Simulation summary

amorphous InGaZnO₄ with a low mass density of 5.53 g cm⁻³, O atom (bonded to 2 In and 1 Ga; 3.21 Å from the defect) at an O vacancy (charge 0; the missing O was bonded to 3 In and 1 Ga; nearest metals In at 1.7 Å, Ga at 1.8 Å, In at 2.4 Å, In at 2.6 Å and Zn at 3.3 Å) by HSE06 on r2SCAN geometries (remark: such values missed their lab check; a learned potential made the glass; the sign means little, as η is near 1) → quadrupole coupling C_Q of ¹⁷O 4.33 MHz